Q: What does r2SCAN+D3(BJ)-ATM give for a neutral S-site vacancy (site 1 of 3) in Zn<sub>6</sub>S<sub>3</sub>Se<sub>2</sub>Te (Cm, #8) (supercell size: 36 atoms, reference: pure elements)?
A: The formation enthalpy is 4.15 eV.

Q: What does HSE06 hybrid DFT give for a neutral In-on-Au antisite in TiAuIn<sub>2</sub> (P4/mmm, #123) (supercell size: 32 atoms, reference: pure elements) (remark: doubtful: it includes the strain energy of another functional's geometry)?
A: The formation enthalpy is 0.50 eV.

Task: estimate the PET-MAD-S 1.6 (machine-learned potential) result for a neutral Ga-on-Al antisite (next to 1 As and 3 P) in GaAl<sub>3</sub>P<sub>3</sub>As (Amm2, #38) (supercell size: 32 atoms, reference: pure elements).
Answer: formation enthalpy 0.41 eV

Task: estimate the r2SCAN meta-GGA result for a neutral Zn-on-Te antisite (site 4 of 8) in ordered Hg<sub>0.625</sub>Zn<sub>0.375</sub>Te (P1, #1) (supercell size: 32 atoms, reference: pure elements).
Answer: formation enthalpy 2.34 eV

Q: What does r2SCAN meta-GGA give for a neutral N-on-C antisite in Hf<sub>2</sub>Nb<sub>2</sub>CN<sub>3</sub> (P2/m, #10) (supercell size: 32 atoms, reference: pure elements)?
A: The formation enthalpy is -1.69 eV.

Q: What does PET-OMat-S (machine-learned potential) give for a neutral Pt-site vacancy (next to 4 Mn and 8 Pt) in MnCoPt<sub>6</sub> (P4/mmm, #123) (supercell size: 32 atoms, reference: pure elements) (remark: not the ground state)?
A: The formation enthalpy is 1.44 eV.

Task: estimate the r2SCAN+rVV10 result for a neutral P-on-Ge antisite in PbGeP2O8 (C2/c) (48-atom cell, from the pure elements) (remark: doubtful: it includes the strain energy of another functional's geometry).
Answer: formation enthalpy 3.07 eV

Task: estimate the SevenNet-l3i5 (machine-learned potential) result for a neutral Sn-site vacancy in Mg<sub>2</sub>Au<sub>4</sub>Sn (C2/m, #12) (supercell size: 42 atoms, reference: pure elements).
Answer: formation enthalpy 0.54 eV

Q: What does r2SCAN meta-GGA give for a neutral S-site vacancy (site 2 of 4) in Cd<sub>4</sub>HgS<sub>4</sub>Se (Cm, #8) (supercell size: 30 atoms, reference: pure elements)?
A: The formation enthalpy is 3.09 eV.

Q: What does DFT (PBEsol) give for a neutral Si-site vacancy (site 6 of 7) in Ti<sub>3</sub>VGeSi<sub>7</sub> (P2, #3) (supercell size: 36 atoms, reference: pure elements)?
A: The formation enthalpy is 2.52 eV.

Task: estimate the r2SCAN+D3(BJ) result for a neutral Ga-site vacancy (3-fold site) in Ga<sub>2</sub>Al<sub>4</sub>N<sub>3</sub>P<sub>3</sub> (Cm, #8) (supercell size: 24 atoms, reference: pure elements).
Answer: formation enthalpy 4.92 eV

Task: estimate the DFT (PBEsol) result for a neutral Sc vacancy in Sc2Pt9Zn (P4/mmm) (24-atom cell, from the pure elements).
Answer: formation enthalpy 5.68 eV

Q: What does rVV10 give for a neutral Nb-site vacancy (site 1 of 2) in PtTiNb<sub>2</sub>S<sub>8</sub> (P3m1, #156) (supercell size: 36 atoms, reference: pure elements)?
A: The formation enthalpy is 4.67 eV.

Task: estimate the HSE06 hybrid DFT result for a neutral Se interstitial in TiSn<sub>2</sub>PtSe<sub>8</sub> (P1, #1) (supercell size: 24 atoms, reference: pure elements) (remark: doubtful: it includes the strain energy of another functional's geometry).
Answer: formation enthalpy 1.06 eV

Task: estimate the r2SCAN meta-GGA result for a neutral Ag-site vacancy in Ca<sub>2</sub>YAg (P4mm, #99) (supercell size: 32 atoms, reference: pure elements).
Answer: formation enthalpy 1.27 eV

Task: estimate the r2SCAN+SOC result for a neutral Pt-site vacancy in PtAgF<sub>6</sub> (P-31c, #163) (supercell size: 48 atoms, reference: pure elements).
Answer: formation enthalpy 7.82 eV

Q: What does r2SCAN+SOC give for a neutral Ta-site vacancy in TaPtS<sub>2</sub>Se<sub>2</sub> (P3m1, #156) (supercell size: 24 atoms, reference: pure elements) (remark: doubtful: it includes the strain energy of another functional's geometry)?
A: The formation enthalpy is 3.36 eV.

Task: estimate the PET-OMat-S (machine-learned potential) result for a neutral Cl-site vacancy (site 1 of 3) in potassium manganese chloride (P-1, #2) (supercell size: 30 atoms, reference: pure elements).
Answer: formation enthalpy 3.41 eV

Task: estimate the SCAN result for a neutral Pt-on-S antisite (site 5 of 5) in Sn2Pt2S7Te (Cm) (24-atom cell, from the pure elements) (remark: doubtful: it includes the strain energy of another functional's geometry).
Answer: formation enthalpy 1.81 eV

Task: estimate the r2SCAN meta-GGA result for a neutral Sr-on-La antisite (site 3 of 3) in SrLa<sub>3</sub>Au<sub>4</sub> (P4/mmm, #123) (supercell size: 32 atoms, reference: pure elements).
Answer: formation enthalpy 0.12 eV

Task: estimate the HSE06 hybrid DFT result for a neutral Ge interstitial in ordered Ge<sub>0.4</sub>Si<sub>0.6</sub> (I-4m2, #119) (supercell size: 50 atoms, chemical potential limit: Si-rich) (remark: doubtful: it includes the strain energy of another functional's geometry).
Answer: formation enthalpy 4.79 eV

Task: estimate the r2SCAN+rVV10 result for neutral O in an interstitial position in MnFe<sub>6</sub>Ge (P-6m2, #187) (supercell size: 24 atoms, reference: pure elements).
Answer: formation enthalpy -1.40 eV

Q: What does TM give for a neutral Mo-on-Ti antisite (site 2 of 2) in Ti<sub>2</sub>MoAl<sub>5</sub> (P4/mmm, #123) (supercell size: 32 atoms, reference: pure elements) (remark: doubtful: it includes the strain energy of another functional's geometry)?
A: The formation enthalpy is 0.44 eV.

Q: What does r2SCAN meta-GGA give for a neutral Te vacancy (site 2 of 7) in Cd3Zn4Te7 (P1) (42-atom cell, from the pure elements)?
A: The formation enthalpy is 2.82 eV.